Computed values

CuPt-ordered GaP0.5As0.5, neutral As on the Ga site (next to 3 As and 1 P), 28-site supercell, all Δμ = 0 relative to the elemental phases by PW91 (remark: doubtful: it includes the strain energy of another functional's geometry) → ΔEf 2.31 eV